DFT results

Q: What does DFT (PBEsol) give for a (1 0 1) slab of tetragonal AsGa2Se (P4/mmm)?
A: The surface energy γ is 0.48 J m⁻².

Q: What does r²SCAN+rVV10, against HSE06's band edges give for Sc-site Mn in orthorhombic Ba3Bi3Sc (Cmce)?
A: The acceptor level above the VBM is 0.25 eV and the distance of the deepest charge transition level from the closer band edge is 0.25 eV.